{"compound": "Y(NH2)3", "space_group": "R-3", "method": "r2SCAN+D3", "formation energy [eV/atom]": -0.68}
{"compound": "Ce2ON2", "space_group": "P-3m1", "method": "r²SCAN", "calculated least direct gap [eV]": 1.21}
{"compound": "Nb2BeBP", "space_group": "P-6m2", "system": "temperature: 300", "method": "a constant relaxation time in r2SCAN with spin-orbit coupling", "Seebeck coefficient without doping at 300 K [μV/K]": -5}
{"compound": "Ba5Hf3Sb2O15", "space_group": "Cmcm", "method": "r2SCAN with independent particles and HSE06's gap", "absorption coefficient at 589 nm [per μm]": 0.00}
{"compound": "LiTaO2", "space_group": "R3m", "method": "r²SCAN", "net magnetic moment [μB/atom]": 0.00}
{"compound": "GeAs2Te4", "space_group": "R-3m", "method": "r²SCAN", "volume [Å³/atom]": 28.6}
{"compound": "KLiO", "space_group": "P6_3/mmc", "method": "r2SCAN+rVV10", "asymmetry η of the gradient at Li": 0.00, "quadrupole coupling of ⁷Li [MHz]": 0.694}
{"compound": "Nb2Ni3Ge", "space_group": "P6_3/mmc", "method": "r²SCAN", "formation energy [eV/atom]": -0.38}
{"compound": "RaHgTeS", "space_group": "Cmc2_1", "method": "r²SCAN", "density [g/cm³]": 7.17, "energy above competing phases [meV/atom]": -13, "cohesive energy [eV/atom]": 3.03}
{"compound": "CaC", "space_group": "Cmcm", "method": "r²SCAN", "volume [Å³/atom]": 16.3}
{"compound": "Ba2CaSeO6", "space_group": "Fm-3m", "method": "r²SCAN", "volume [Å³/atom]": 13.8}
{"compound": "Rb2AgSbCl6", "space_group": "Fm-3m", "method": "r2SCAN+rVV10", "quadrupole coupling of ¹²¹Sb [mm/s]": 0.00}
{"compound": "AlGeTe3", "space_group": "P-31m", "method": "r2SCAN+D4", "volume [Å³/atom]": 30.1}
{"compound": "AlI2Br", "space_group": "Cmc2_1", "method": "r2SCAN+D4", "density [g/cm³]": 3.70, "energy above competing phases [meV/atom]": 35}
{"compound": "K4B10O15(OH)4", "space_group": "C2/c", "method": "HSE06, on the structure from r2SCAN", "electronic permittivity in HSE06": 2.29}
{"compound": "Cs2IrReO8", "space_group": "I-42m", "method": "r²SCAN", "largest atomic moment [μB]": 0.56, "magnetisation [T]": 0.00, "lead of parallel spins over the best other order [meV per magnetic atom]": -1}